B2 MgLa (Pm-3m), -1% biaxial strain in the (001) plane | PBE+D3(BJ) | density of states within about 0.2 eV of the Fermi level 0.994 states/eV per atom | mean Fermi velocity 3.813 10⁵ m/s | energy relative to the unstrained cell 0.863 meV/atom | mean in-plane stress, positive in tension -0.465 GPa
Co₂I₂OSe (P4mm) | r²SCAN | density of states within about 0.2 eV of the Fermi level 0.892 states/eV per atom | spin polarisation near the Fermi level -3.58 % | largest spin moment on one atom 1.765 μB
CoPt3GeSi3 (Pm), +2% biaxial strain in the (010) plane | PBEsol | density of states within about 0.2 eV of the Fermi level 0.306 states/eV per atom
FeLiS₂ (P-3m1) | LDA | density of states within about 0.2 eV of the Fermi level 0.869 states/eV per atom | mean Fermi velocity 1.403 10⁵ m/s | spin polarisation near the Fermi level -82.52 % | largest spin moment on one atom 0.847 μB